Calculated properties

| crystal | space group | theory | result |
|---|---|---|---|
| Li₉Ir₅Ga₄ | P3̄m1, no. 164 | DFT-r2SCAN | theoretical density 9.21 g/cm^3; formation energy with respect to competing phases 50 meV per atom; crystal binding energy relative to isolated atoms 3.77 eV/atom; density of states at the Fermi energy 0.25 per eV per atom |
| U₂ZrSe₃S₃ | P6̄2m, no. 189 | DFT-r2SCAN | theoretical density 7.90 g/cm^3; formation energy with respect to competing phases 67 meV per atom; crystal binding energy relative to isolated atoms 5.32 eV/atom; density of states at the Fermi energy 0.02 per eV per atom |
| YHTe | P6̄m2, no. 187 | r2SCAN+rVV10 | theoretical density 6.22 g/cm^3; formation energy with respect to competing phases -107 meV per atom; crystal binding energy relative to isolated atoms 4.43 eV/atom |
| LiIrB | Fddd | DFT-r2SCAN | theoretical density 9.49 g/cm^3; formation energy with respect to competing phases -158 meV per atom; crystal binding energy relative to isolated atoms 5.54 eV/atom; density of states at the Fermi energy 0.09 per eV per atom |